amorphous In-Ga-Zn oxide (In:Ga:Zn = 1:1:4), Zn atom (bonded to 3 O; to 4 O without the defect; 1.69 Å from the defect) at an O vacancy (charge 0; the missing O was bonded to 1 In and 3 Zn; nearest metals Zn at 1.5 Å, Zn at 1.7 Å, Zn at 1.8 Å, In at 2.3 Å and Zn at 3.3 Å)
functional: HSE06 on r²SCAN geometries
remark: such values missed their lab check; a learned potential made the glass
QCC C_Q for Zn-67: 12.6 MHz

free-standing GaSe monolayer with an Ti adatom
functional: HSE06
remark: the same atoms are lower as another defect; not checked against measurements
binding energy of the free neutral atom to the sheet (positive if bound): 1.98 eV

amorphous In-Ga-Zn oxide (In:Ga:Zn = 1:2:1), Ga atom (bonded to 4 O; 3.96 Å from the defect) at an O vacancy holding one H (charge +1; as H on metal; the missing O was bonded to 1 Ga and 3 Zn; nearest metals Zn at 1.7 Å, Zn at 1.9 Å, Zn at 2.1 Å, Ga at 2.7 Å and In at 3.5 Å)
functional: LAK on r²SCAN geometries
remark: such values missed their lab check; a learned potential made the glass
⁷¹Ga quadrupole coupling C_Q (eQV_zz/h): 13.0 MHz

B at the hcp Ru Σ13 (31-40)[0001] symmetric tilt boundary, one solute atom per 0.83 nm²
functional: r2SCAN
remark: only its sign was checked against measurements; the host has moments that may be an artifact
Rice-Wang embrittlement energy per solute atom, signed negative for embrittlers and positive for cohesion enhancers, solute at its lowest-energy site on either fracture surface: 0.04 eV
areal change in separation energy caused by the solute, for the most favorable site on either fracture surface: 0.01 J m⁻²

amorphous In-Ga-Zn oxide (In:Ga:Zn = 5:1:3), H atom (neighbours In at 1.86 Å (which has 5 O), In at 1.96 Å (4 O); nearest O at 2.52 and 2.77 Å) at an O vacancy holding one H (charge +1; as H on metal; the missing O was bonded to 3 In and 1 Zn; nearest metals In at 2.0 Å, In at 2.2 Å, Zn at 2.2 Å, In at 2.7 Å and In at 3.5 Å)
functional: r2SCAN
remark: such values missed their lab check, which had only other elements; a learned potential made the glass
²H QCC (C_Q): 0.065 MHz
EFG asymmetry parameter η: 0.10

amorphous GaZnO_x (Ga/Zn = 1/5), O atom (neighbours Ga at 1.84 Å (which has 3 O), Ga at 1.85 Å (4 O), Zn at 1.99 Å (4 O), Zn at 2.47 Å (5 O); 2.96 Å from the defect) at an O vacancy (charge +1; the missing O was bonded to 2 Ga and 1 Zn; nearest metals Ga at 1.6 Å, Ga at 1.9 Å, Zn at 2.2 Å, Zn at 3.0 Å and Zn at 3.4 Å)
functional: r2SCAN
remark: a learned potential made the glass; the structure isn't a minimum in HSE06; this form is never the stable one in HSE06
atomic s spin population ρ_s in the PAW sphere: 0.003 electrons
p-projected spin density integrated over the atomic PAW sphere: 0.050 electrons

monoclinic (P21/c) Hf0.5Zr0.5O2 with Gd on 3.12% of the cation sites and F on 1.56% of the anion sites, stress-free, one quasi-random Zr16Hf15GdO63F cell
functional: HSE06 on r²SCAN+rVV10 geometries
remark: not checked against measurements; 4f levels left out
theoretical bandgap (counting any defect levels): 5.4 eV

NbAl3 (space group I4/mmm), (110) surface, outer planes as cut: Al2/AlNb/Al2/AlNb at depths of 0.0/1.4/2.7/4.1 Å, axes: 3.8 × 3.8 × 8.6 Å
functional: rev-vdW-DF2
remark: not checked against measurements
surface energy (at mid-range chemical potentials): 1.5 J m⁻²
surface energy (Al-poor limit): 1.7 J m⁻²
surface energy (Al-rich limit): 1.3 J m⁻²

rock salt MgO, sulfur dopant on an oxygen site, net spin 1 μB at charge +1 and 0 μB at charge 0
functional: HISS
remark: the carrier changes its orbital on the way; from an extrapolated curve; such barriers missed their lab check, and real ones can be far lower
classical hole trapping barrier from configuration-coordinate potential energy curves, defect charge 0 before capture: 0.00 eV

gas-phase reaction [Pb(NMe2)2]2 → 2 Pb(NMe2)2
functional: a collision-limit estimate on CCSD(T)//PBE0-D3(BJ)
remark: not checked against measurements
log10(k∞,max/s⁻¹) at 200 °C: 3.3
log10(k∞,max/s⁻¹) at 300 °C: 6.2
log10(k∞,max/s⁻¹) at 400 °C: 8.3

Ta2C (space group P-3m1), Co migration by the interstitial mechanism
functional: r2SCAN
Bader charge of Co in the lowest-energy configuration: -1.62 e
magnetic moment of Co in the lowest-energy state: 0.96 μ_B
relaxation volume Ω_rel of the lowest-energy state: 14.1 Å3
nearest cobalt-tantalum separation in the lowest-energy state: 2.24 Å
nearest cobalt-carbon separation in the lowest-energy state: 2.50 Å

the aqueous cleavage of the Si-Si bond of Si(OH)-Si under the dimer of a nine-atom cage cut from Si(100) and capped with H (a cluster model of silicon) by HF, 3 further explicit waters, etchant at 1 mol/L, associative path
functional: PBE0-D3(BJ)/SMD//B3LYP-D4
remark: this method missed its lab check; the change with temperature is unreliable
log10(k_Eyring/s⁻¹) per bond at 80 °C with 1 mol/L etchant: -0.2

a vacancy of Se beside a vacancy of Se in the same plane in free-standing monolayer SnSe (puckered)
functional: rev-vdW-DF2
remark: not checked against measurements
formation energy in the neutral charge state (μ_Se from bulk Se): 3.64 eV
E_form of the neutral defect, Sn-rich: 2.27 eV
E_form of the neutral defect, Se-rich: 3.64 eV

the reaction BH3* → BH2* + H* on Rh(111)
functional: rev-vdW-DF2
B-H bond length in the transition state (breaking bond): 1.95 Å
ν‡ (magnitude of the imaginary frequency, fixed slab): 276 cm⁻¹
net charge on the adsorbate at the saddle point (Bader partitioning): 0.11 e
ZPE difference between transition state and initial state: -0.06 eV

gaseous YCp, name: (cyclopentadienyl)yttrium
functional: binary-encounter-Bethe (BEB) theory on Hartree-Fock orbitals with an ωB97M-V threshold
remark: not checked against measurements; Hartree-Fock's electronic state may differ from DFT's; a ground state's spin is unsure
electron collisional ionisation rate coefficient in a Maxwellian plasma with kT_e = 2 eV: 5.4e-15 m³/s
electron collisional ionisation rate coefficient in a Maxwellian plasma with kT_e = 3 eV: 1.9e-14 m³/s
electron collisional ionisation rate coefficient in a Maxwellian plasma with kT_e = 5 eV: 6e-14 m³/s
electron collisional ionisation rate coefficient in a Maxwellian plasma with kT_e = 10 eV: 1.8e-13 m³/s

rock salt AlN with Li on 4.17% of the cation sites and V on 4.17% of the cation sites, stress-free, one quasi-random Al44Li2V2N48 cell
functional: LDA
remark: not checked against measurements
cell length a: 4.020 Å